[PBEsol on r²SCAN+rVV10 geometries] 180° domain wall on (110) in ferroelectric orthorhombic Pca2_1 Hf₀.₅Zr₀.₅O₂ with Al substituted for Hf at the wall, with the tetragonal pattern reversed and the polar layers in register, cations ordered in planes that alternate along c, charge -1, defect at (0, 0, 0) of the non-polar parent's cell, one defect per 74 Å² of wall (remark: not checked against measurements; uncorrected for its images' field, which can attract the wall): defect binding energy at the domain wall, where positive values favor binding = 0.064 eV, magnitude of the defect energy difference between the two domains = 0.000 eV
[ωB97M-V//r²SCAN+rVV10] fluorinated (010)-oriented beta-phase Ga₂O₃, fluorine areal density 11.6×10¹⁴ cm⁻², reaction Ga(Me2amd)* + 2 F* → Ga vacancy + GaF2(Me2amd)(g) (Me2amd = N,N'-dimethylacetamidinate) at a top Ga atom (originally bonded to 3 F and 2 O), 1.37 nm² surface cell (remark: not checked against measurements; the surface is metastable, as it has a lower form): desorption energy of the etching product = 5.62 eV
[r²SCAN + SOC] orthorhombic AuCaIn (space group Pnma, No. 62), r2SCAN-optimized geometry with lattice parameters b < a < c: ballistic conductance per unit area across the (111) plane = 0.353 ×10¹⁵ S/m²
[r²SCAN+rVV10//rev-vdW-DF2] atomic H adsorbed on Ru(0001) precovered with 1.9 dmbd per nm², 1.59 nm² cell, dmbd: 2,3-dimethylbutadiene (remark: the same calculation in rev-vdW-DF2 missed its lab check on clean surfaces; the clean surface's cell may differ in width): adsorption energy difference from the bare surface (positive if weaker) = -0.01 eV